{"formula": "TaZn2N3", "sg": "C2/m", "xc": "HSE06", "theoretical lowest direct band-gap energy E_dir [eV]": 2.079}
{"formula": "MoKCs2Br6", "sg": "Fm-3m", "xc": "PBEsol+SOC", "magnetization M [μB per atom]": 0.30}
{"formula": "Pb5S2SeTe2", "sg": "I4mm", "xc": "LAK", "formation energy [eV per atom]": -0.61}
{"formula": "Cu2Pt5Nb", "sg": "I4/mmm", "xc": "HSE06", "remark": "doubtful: it includes the strain energy of another functional's geometry", "formation energy [eV per atom]": -0.52}
{"formula": "ZrPo", "sg": "P63/mmc", "case": "+1.5% uniaxial strain along [1-100], other dimensions held", "xc": "PET-MAD-S 1.6 (machine-learned potential)", "remark": "without LO-TO splitting", "highest phonon wavenumber at q = 0 (without LO–TO splitting) [cm⁻¹]": 161}
{"formula": "Ag2UO4", "sg": "I4/mmm", "xc": "PBEsol", "remark": "doubtful", "ε∞ (isotropic average)": 6.547, "isotropically averaged refractive index n(λ → ∞)": 2.559}
{"formula": "Ir4AgCu", "sg": "Amm2", "case": "+2.4% uniaxial strain along [010]", "xc": "r2SCAN+SOC", "average DOS within approximately ±0.2 eV of the Fermi level [states/eV per atom]": 1.154}
{"formula": "In3GaP2Sb2", "sg": "Amm2", "xc": "PET-OMAD-S (machine-learned potential)", "remark": "without LO-TO splitting", "highest phonon wavenumber at q = 0 (without LO–TO splitting) [cm⁻¹]": 288}
{"formula": "CdLi2SiS2Se2", "sg": "C2", "xc": "PBEsol", "formation energy [eV per atom]": -0.90}
{"formula": "NiLuC2", "sg": "P4/nmm", "xc": "PBEsol", "formation energy [eV per atom]": -0.34}
{"formula": "Au3AgPt2Cr2", "sg": "Fmmm", "xc": "MACE-MPA-0 (machine-learned potential)", "GH [GPa]": 47.81, "modulus of elasticity (Hill average) [GPa]": 129.9, "Poisson's ratio (Voigt–Reuss–Hill average)": 0.358, "isotropic aggregate VP [km/s]": 3.813, "transverse sound velocity vt of the polycrystalline aggregate [km/s]": 1.793, "Debye temperature from elastic constants [K]": 235.3}
{"formula": "YbKBr3", "sg": "Pm-3m", "case": "(111) biaxial strain, ε = -0.75%", "xc": "HSE06", "volume per atom [A^3/atom]": 35.7}